{"compound": "calcium oxide CaO₂", "space_group": "I4/mmm, #139", "system": "at the lattice parameters of SrO₂", "method": "GLLB-SC", "remark": "doubtful", "hole effective mass (harmonic mean over directions) [m_e]": 2.681}
{"compound": "ordered In₀.₅Ga₀.₅AlO₃", "space_group": "R3, #146", "system": "+1.2% [0001] uniaxial strain", "method": "PBE", "calculated band gap [eV]": 3.1}
{"compound": "lanthanum lead niobium oxide LaPb₂NbO₆", "space_group": "Amm2, #38", "method": "HSE06@PBE", "calculated direct gap E_g,dir [eV]": 4.304}
{"compound": "ordered Hf₀.₈Zr₀.₂N", "space_group": "R3̄m, #166", "method": "LAK", "remark": "doubtful: it includes the strain energy of another functional's geometry", "ΔH_f [eV/atom]": -1.8}
{"compound": "GeSi₂O₆", "space_group": "C222, #21", "system": "+1% (100) biaxial strain", "method": "rigid-ion Morse (force field)", "volume per atom [Å³ per atom]": 15}
{"compound": "SnCdSi2O6", "space_group": "C2/c", "method": "SCAN", "calculated band gap [eV]": 3.4}
{"compound": "ordered Sn₁.₅Ge₁.₅N₄", "space_group": "R3, #146", "system": "-2.4% (0001) biaxial strain", "method": "PET-OMat-S (machine-learned potential)", "volume per atom [Å³ per atom]": 13}
{"compound": "LiCuVO4", "space_group": "Imma", "system": "-4.5% biaxial strain in the (010) plane", "method": "PBEsol", "remark": "doubtful", "mean in-plane normal stress in the tension-positive convention [GPa]": -10.06}